- SnO2 (tin(IV) oxide) [I-42d]: B3LYP computed band gap 4.14 eV; vs lab value: SnO2 (phase not stated): band gap 3.5 eV (before swift heavy ion irradiation)
- V5Si2C [I4/mcm]: DFT-PBE net moment 0.00 μB/atom
- potassium calcium lutetium hydride KCaLuH6 [P-6m2]: DFT-PBEsol mean electron mass 0.67 m_e
- LiH2OCl [Cmcm]: HSE06@PBE computed smallest direct gap 7.084 eV